Sr2MgCuZn2 (Ibam) | r2SCAN | Sr 4d projected DOS at the Fermi level (states/eV per Sr atom) 0.83 | Cu 3d projected DOS at the Fermi level (states/eV per Cu atom) 0.080 | Zn 3d projected DOS at the Fermi level (states/eV per Zn atom) 0.005
monoclinic CrTlP2O7 (P2_1/c) | r2SCAN+U | Cr spin moment magnitude (with SOC) 2.41 Bohr magnetons
U2H2IBr3 (P3m1) | r2SCAN+rVV10 | effective mass of electrons 1.70 m₀
monoclinic RbMn5Se8 (rubidium manganese selenide) (C2/m) | r2SCAN | mean Bader effective charge QB of Rb 0.82 e | mean Bader effective charge QB of Mn 1.19 e | mean Bader effective charge QB of Se -0.85 e
monoclinic Ta2TeSe2 (P2_1/m) | r2SCAN | ⟨V_Bader⟩(Ta) 15.1 Å3 | ⟨V_Bader⟩(Te) 29.5 Å3 | ⟨V_Bader⟩(Se) 25.0 Å3
cubic Mn4P6N12S (I-43m) | r2SCAN | principal EFG component Vzz at the Mn site -2.60 ×10²¹ V/m² | Mn quadrupolar asymmetry parameter ηQ 0.03 | modulus of the manganese nuclear quadrupole coupling e²Qq/h 20.8 MHz | frequency of the uppermost Mn NQR line 6.23 MHz | principal EFG component Vzz at the P site -0.99 ×10²¹ V/m² | P quadrupolar asymmetry parameter ηQ 0.02
Ta4InAlC2 (P-6m2) | r2SCAN | volume per atom 14.9 A^3/atom
cubic V6CoAs (vanadium cobalt arsenide) (Pm-3) | r2SCAN | average on-site plus induced spin moment μs per Co 2.23 Bohr magnetons